Computed values

RhPt3Cu2 in P4/mmm / r2SCAN / rhodium site moment: 0.96 μ_B / copper site moment: 0.06 μ_B
K2CeScTe4 in P2/m / HSE06 / computed energy band gap: 1.82 eV
orthorhombic GaPd3Mn2 in Cmmm, #65 / r2SCAN / max. atomic-sphere spin moment ms: 4.21 μ_B
tetragonal Sr3GeO5 in P4/ncc, #130 / r2SCAN / electron DOS mass mde: 0.41 m_e / effective conduction band density of states (300 K): 6.6e+18 cm⁻³ / energy separation between the two lowest conduction bands: 1.20 eV / hole effective mass: 2.6 m_e / hole DOS mass mdh: 14 m_e / effective DOS Nv (T = 300 K): 1.3e+21 cm⁻³
tetragonal Al3Mn4V in P4/mmm, #123 / r2SCAN / absorption cross section per unit volume of a small sphere in water from 400 to 700 nm: 14 μm²/μm³ / absorption cross section per unit volume of a small sphere in water from 700 to 1350 nm: 6.2 μm²/μm³
orthorhombic Zn2IrTa in Pmmn, #59 / r2SCAN / intraband plasma frequency: 3.51 eV / root-mean-square Fermi velocity: 4.72 ×10⁵ m/s / λ × ρ0: 20.5 ×10⁻¹⁶ Ω m² / ωp,min: 3.23 eV / ωp,max: 3.95 eV / resistivity × MFP along the best axis: 15.1 ×10⁻¹⁶ Ω m²
orthorhombic C2H9GeNO in Pnma, #62 / r²SCAN+rVV10 / rate of change of the band gap with pressure: -3.3 meV/GPa / computed slope of Eg versus the natural logarithm of volume: 0.03 eV / computed rate of change of the minimum vertical gap with the natural logarithm of volume: -0.03 eV / bulk modulus B: 8.5 GPa
orthorhombic ZrBaO3 in Imma, #74 / HSE06 / computed energy band gap: 4.70 eV; vs experiment: ZrBaO3 (cubic perovskite, Pm-3m): band gap 5.33 eV